At the rev-vdW-DF2 level, O-precovered Ru(0001) (9.8 O per nm²) with adsorbed Ru(PF3) (in-plane cell area 1.02 nm²) (remark: this method missed its lab check on clean surfaces) shows an energy of formation from Ru(s), HF(g), PH3(g) and H2(g) of -0.88 eV.